According to r2SCAN meta-GGA, the (0001) surface of HfNbNi6 (P-6m2) (remark: on the HfNi3 side of (0001), O next to Hf, H to Ni) has a r2SCAN energy of H2O fragments coadsorbed on neighboring sites of -2.08 eV. According to HSE06 hybrid DFT, CsIn3O5 (Pnma) has a calculated smallest valence-to-conduction band separation at the same k-point of 3.12 eV. According to DD-r²SCANH with spin-orbit coupling, YIn(BO3)2 (R-3) has a calculated electronic band gap of 7.5 eV. At the r2SCAN meta-GGA level, GaIn2Pd2(0001) (P-3m1) (remark: on (0001), S next to In, H to Pd) shows a r2SCAN H2S* dissociation barrier of 0.23 eV, an E_TS(H2S dissociation, r²SCAN) of -0.005 eV and a r2SCAN energy of H2S fragments coadsorbed on neighboring sites of -0.72 eV. According to r2SCAN meta-GGA, Hf2Zr2N3 (C2/m) has a formation energy of -1.7 eV atom⁻¹. At the r2SCAN meta-GGA level, ordered MgSn0.5Ge0.5N2 (Pmn21) shows a shear modulus of 78 GPa and a Young's modulus (Y) of 198 GPa. At the DFT (PBEsol) level, YCa8 (I4/mmm) shows a net spin moment of 0.0 Bohr magnetons per atom. At the r2SCAN meta-GGA level, Co15B16Sb (Cm) shows a shear modulus of 124 GPa and a Young's modulus (Y) of 323 GPa. At the r²SCAN+rVV10 level, FePb15S48(100) (Cm) shows a surface energy per unit area of 0.3 J/m². According to r2SCAN meta-GGA, SnMgCu2S4 (I-4) has a volume per atom of 21 Å³/atom. According to HSE06 hybrid DFT, Cr3NaO8 (C2/m) has a calculated smallest valence-to-conduction band separation at the same k-point of 3.37 eV, a calculated density of 3.15 g cm⁻³ and an energy above the convex hull of competing phases of 24 meV per atom. At the r²SCAN+rVV10 level, TiP-type ZrAs shows a calculated density of 6.79 g cm⁻³, an energy above the convex hull of competing phases of -210 meV per atom, a cohesive energy of 5.87 eV atom⁻¹ and a total density of states (TDOS) at E_F of 0.33 per eV per atom. According to DD-RSH-CAM, as a correction to r²SCAN+rVV10, chalcopyrite GaCuS2(110) has an ionisation energy (DD-RSH-CAM) of 6.49 eV and an electron affinity χ calculated with DD-RSH-CAM of 3.52 eV. According to DFT (PBEsol), GaSm3O6 (Cmc21) has a ΔE(f → empty bands) in the Hubbard-I limit of 6.8 eV. At the HSE06 hybrid DFT level, Be2MgSe3 (Cc) shows a calculated smallest valence-to-conduction band separation at the same k-point of 3.84 eV, a calculated band gap in the presence of spin-orbit coupling of 3.40 eV, a calculated density of 3.90 g cm⁻³ and an energy above the convex hull of competing phases of 52 meV per atom. At the r²SCAN+rVV10 level, rock-salt NbC(100) (Fm-3m) shows a surface energy per unit area of 1.9 J/m². As measured, NbC (Fm-3m) has a mean surface energy of 2.35 J/m².